{"compound": "an O vacancy near the interface of amorphous Al2O3 on β-Ga2O3(-201)", "system": "1.4 Å into the amorphous Al2O3 from interface 1, at a site bonded to 3 Al", "method": "TASK", "remark": "one site in one model; a metastable level in HSE06; the same calculation in HSE06 missed its lab check", "transition level above valence band of β-Ga2O3 (+1/0) [eV]": 2.89}
{"compound": "polar orthorhombic (Pca21) HfO2 with Al on 6.25% of the cation sites and Nb on 6.25% of the cation sites", "system": "clamped to the polar phase's (001) plane at 0% biaxial strain, in its own lowest orientation, one quasi-random Hf28Al2Nb2O64 cell", "method": "r2SCAN+rVV10", "volume per cation site [Å³]": 32.72, "mean in-plane stress (positive if tensile) [GPa]": 0.0}
{"compound": "thermal ALD of Pt on Pt(111) from Pt(acac)2, then O3, then H2", "system": "doses: 10 Pa for 2 s then 100 Pa for 10 s then 100 Pa for 10 s, with 5 s purges, acac: acetylacetonate", "method": "a mean-field microkinetic model on r2SCAN+rVV10//rev-vdW-DF2 (worse than guessing on published processes)", "remark": "this model missed its lab check; the model has no sink for the precursor's carbon, so any that stays limits growth; no sign that the precursor is stable", "highest temperature of the ALD window (scanned from 50 to 400 °C) [°C]": 400}
{"compound": "Ta", "space_group": "Im-3m", "system": "Br trapped at a vacancy, vacancies in equilibrium, under 1 bar each of HBr and H2, if no compound forms", "method": "r2SCAN+rVV10 on rescaled r2SCAN geometries", "remark": "not checked against measurements", "log10 of the solubility in Br atoms per host atom (100 °C)": -35.8, "log10 of the solubility in Br atoms per host atom (400 °C)": -21.3, "log10 of the solubility in Br atoms per host atom (800 °C)": -14.5}
{"compound": "amorphous In-Ga-Zn oxide (In:Ga:Zn = 4:1:1)", "system": "O atom (bonded to 2 In and 2 Ga at 1.89 to 2.61 Å), defect-free, quenched sample 7", "method": "LAK on r2SCAN geometries", "remark": "such values missed their lab check; a learned potential made the glass", "quadrupole coupling C_Q of ¹⁷O [MHz]": 4.23}
{"compound": "amorphous In-Zn mixed oxide with a molar In-to-Zn ratio of 1:3", "system": "O atom (bonded to 1 In and 3 Zn; to 1 In and 2 Zn without the defect; 2.68 Å from the defect) at an O vacancy with one H 2.5 Å away (charge -1; as H on metal; the missing O was bonded to 1 In and 3 Zn; the metals nearest to the vacant site are Zn at 1.5 Å, Zn at 1.7 Å, In at 2.1 Å, Zn at 2.1 Å and Zn at 3.1 Å)", "method": "HSE06 on r2SCAN geometries", "remark": "such values missed their lab check; a learned potential made the glass; it may ionize in a larger cell; metals trap two of the electrons, and in HSE06 such forms are almost never as stable as charge +1; the sign means little, as η is near 1", "quadrupole coupling C_Q of ¹⁷O [MHz]": 3.25}
{"compound": "the aqueous cleavage of the Si-O bond of Si(CH3)(OH)2-OSiH3 (a cluster model of a low-k organosilicate) by water (helped by F⁻)", "system": "3 further explicit waters, etchant at 1 mol/L, associative path", "method": "LC-ωPBE-D3(BJ)/SMD//B3LYP-D4", "remark": "this method missed its lab check", "Gibbs energy of the intermediate relative to the separated reactants (adduct, 25 °C) [kJ/mol]": 80.7, "Gibbs energy of the second transition state relative to the separated reactants (Si-O breaks and H transfer, 25 °C) [kJ/mol]": 91.2}
{"compound": "glassy GeO2", "system": "one triplet O2 molecule, at one cell's bottleneck, in a ring of 7 Ge and 7 O atoms, centred 2.24 Å from the nearest atom of the undisturbed glass, closest contact O to O 2.53 Å", "method": "r2SCAN+rVV10", "remark": "not checked against measurements; a learned potential made the glass; the search can miss sites where the gas takes an electron or reacts", "barrier to permeation (highest point of the easiest path through the glass, relative to the free gas) [eV]": 0.40, "barrier to diffusion (highest point of the easiest path through the glass, relative to the lowest site) [eV]": 0.70, "zero-point correction to the barrier to permeation [eV]": 0.04}
{"compound": "reactant complex of the gas-phase ligand exchange SiH3N(CH3)2 + Ga(CH3)3 → SiH2(CH3)(N(CH3)2) + GaH(CH3)2", "system": "singlet spin state", "method": "ωB97M-V//ωB97X-D3(BJ)", "remark": "not checked against measurements", "enthalpy at 298 K relative to the separated reactants [kJ/mol]": -69.9}
{"compound": "cubic RuSi", "space_group": "#221", "system": "interstitial Br (Br_i), lowest-energy site, Br coordinated by 2 Si and 4 Ru, host Si pushed off lattice sites, Br from HBr with H2 released", "method": "r2SCAN", "remark": "not checked against measurements; the small cell strains the interstitial, raising its energy", "solution energy (without zero-point energy) [eV]": 11.41, "solution energy (with zero-point energy) [eV]": 11.43}
{"compound": "fluorinated (-111) facet of m-HfO2 carrying 18.3 F per nm²", "system": "recoil ejection of O from the surface, O atom 2.94 Å below the topmost atom, with 4 O-Hf bonds to the surface, recoil along the outward surface normal, 1.31 nm² cell, 0 K", "method": "r2SCAN molecular dynamics", "remark": "not checked against measurements; it probably has to squeeze past another atom; from the kinematics of one elastic head-on hit from behind, so not a sputtering threshold", "minimum He ion energy to give the threshold recoil [eV]": 29.0, "minimum Ne ion energy to give the threshold recoil [eV]": 18.8, "minimum Ar ion energy to give the threshold recoil [eV]": 22.7, "minimum Kr ion energy to give the threshold recoil [eV]": 34.5, "minimum Xe ion energy to give the threshold recoil [eV]": 47.9, "minimum electron energy to give the threshold recoil [keV]": 121}
{"compound": "(001) SnF4", "system": "reaction Sn(OH)4* → Sn vacancy + Sn(OH)4(g) at a top Sn atom (originally bonded to 6 F), surface unit cell of 1.65 nm²", "method": "RPBE//r2SCAN+rVV10", "remark": "not checked against measurements; a state is an ion pair, not a neutral adsorbed molecule", "desorption energy of the etch product [eV]": 2.85}
{"compound": "β-Si3N4(0001) with 6.0 NH2 and 6.0 NH per nm²", "system": "band of the C-C stretch of CH3 bonded to C (mixed with the Si-N stretch of NH bonded to Hf and Si; N-C stretch of CH2 bonded to C and N; the lower in wavenumber of 2 such; one mode per cell) at the reacting site before the step N-Hf(NH2)(NEtMe)2* + NH3 → N-Hf(NH2)2(NEtMe)* + HNEtMe (earlier: Hf(NEtMe)4 binds at N-H and loses NEtMe as HNEtMe, then NH3 replaces the grafted group's NEtMe with NH2, releasing HNEtMe), 1.5 nm² cell", "method": "r2SCAN+rVV10", "remark": "not checked against measurements", "infrared intensity (per cell, field normal to the surface) [km/mol]": 40}
{"compound": "SiHCl3* → SiHCl2* + Cl* on Si-terminated RhSi(011) (MnP type, b < a < c) with 20.2 Rh nm⁻² preadsorbed", "system": "1.58 nm² surface supercell", "method": "r2SCAN+rVV10//rev-vdW-DF2", "remark": "the same calculation in rev-vdW-DF2 missed its lab check on clean surfaces' barriers; the clean surface's value is doubtful; the saddle is mainly another motion than the bond's breaking", "energy of the transition state less that on the clean surface, both relative to the gas [eV]": -0.59}
{"compound": "tetragonal P4mm KNbO3(001) slab between two Ru-terminated RuAl(001) contacts held at the same potential", "system": "16 cation planes, lower termination NbO2, upper termination KO, CsCl-structured RuAl electrodes epitaxially strained to the film, no intermixing, single domain, P away from the lower interface, planes counted from the lower interface, from which P points away", "method": "r2SCAN+rVV10", "remark": "not checked against measurements; the electrode is strained by up to 5.8%", "mean cation Bader charge in cation plane 13 [e]": 2.86, "mean cation Bader charge in cation plane 14 [e]": 0.83, "mean cation Bader charge in cation plane 15 [e]": 2.80, "mean cation Bader charge in cation plane 16 [e]": 0.78}
{"compound": "amorphous In-Ga-Zn oxide (In:Ga:Zn = 1:3:6)", "system": "O atom (bonded to 2 Ga and 1 Zn; 3.24 Å from the defect) at interstitial H (charge -1; as a hydroxyl; nearest metals Zn at 2.4 Å, In at 2.6 Å, Ga at 2.6 Å, Ga at 2.6 Å and Zn at 2.7 Å)", "method": "r2SCAN", "remark": "not checked against measurements; a learned potential made the glass; metals trap two of the electrons, and in HSE06 such forms are almost never as stable as charge +1; without the cell's charged background, about 0.2 eV higher per unit of positive charge; with the core hole its sign may differ", "initial-state O 1s binding-energy shift (relative to its element's mean in the defect-free film) [eV]": 0.19, "initial-state O 1s binding-energy shift (relative to the same atom without the defect) [eV]": -0.26}